Simulation summary

- Ba<sub>2</sub>Sc<sub>2</sub>O<sub>5</sub> (space group Ima2, #46), neutral V<sub>O</sub> defect (6-fold site), 36-atom cell, chemical potentials of the pure elements: r2SCAN+D3(BJ) E<sub>f</sub> 6.73 eV
- Cu<sub>11</sub>Sb<sub>3</sub> (space group Pm, #6), neutral V<sub>Sb</sub> defect (site 2 of 3), 28-atom simulation cell, Cu-rich chemical potentials: LDA (remark: doubtful: it includes the strain energy of another functional's geometry) E<sub>f</sub> 2.39 eV
- Ge5Si7 (space group P2), neutral Li interstitial, 48-atom cell, Ge-rich: PBEsol E<sub>f</sub> 0.04 eV
- ordered In<sub>0.375</sub>Ga<sub>0.625</sub>Se<sub>0.75</sub>S<sub>0.25</sub> (space group P3m1, #156), neutral S<sub>Se</sub> defect (site 1 of 6), 48-atom cell, chemical potentials of the pure elements: r2SCAN+D3(BJ) E<sub>f</sub> -0.32 eV